Formula  Symmetry  Theory  Result  experiment
Sc8FeGa2  C2/m  DFT-r2SCAN  partial DOS of Sc 3d states at E_F per eV and Sc atom 0.71; partial DOS of Fe 3d states at E_F per eV and Fe atom 0.30; partial DOS of Ga 4s states at E_F per eV and Ga atom 0.010; partial DOS of Ga 4p states at E_F per eV and Ga atom 0.14  -
V2Mn2Fe2GeSi  P-4m2  DFT-r2SCAN  Re ε_r at 633 nm wavelength 38; Im(ε) at 633 nm 51  -
CrCl3  #12  r2SCAN+U+rVV10  ratio of bulk to shear moduli (K/G) 1.71; longitudinal speed of sound 3.80 km/s; shear wave velocity 2.18 km/s; v_m 2.42 km/s; Debye temperature (Θ_D) 256 K; minimum lattice contribution to the thermal conductivity 0.57 W m⁻¹ K⁻¹  CrCl3 (phase not stated): Debye temperature = 100 K (measured at about half the Debye temperature)
YRh4ZnIn2  #123  DFT-r2SCAN  mean Y Bader volume 12.9 Å^3; mean Rh Bader volume 18.7 Å^3; mean Zn Bader volume 11.9 Å^3; mean In Bader volume 15.7 Å^3  -